## CeIrSi3 (I4mm, no. 107)
r²SCAN results
bulk modulus: 129 GPa

## Nb2O10TiU (Fddd, no. 70)
r²SCAN results
bulk modulus: 112 GPa

## C4MoNTi4 (R-3m, no. 166)
r2SCAN+rVV10 results
bulk modulus: 293 GPa

## Mg7N6Si (Ibam, no. 72)
r²SCAN results
bulk modulus: 130 GPa

## N8NbTi7 (Fm-3m, no. 225)
r2SCAN+rVV10 results
bulk modulus: 306 GPa

## Al3BaSi (I4mm, no. 107)
r²SCAN results
bulk modulus: 58 GPa

## O7P2Sb (P2_1/c, no. 14)
r²SCAN results
bulk modulus: 49 GPa

## Cu2PS4 (I-42m, no. 121)
r²SCAN results
bulk modulus: 49 GPa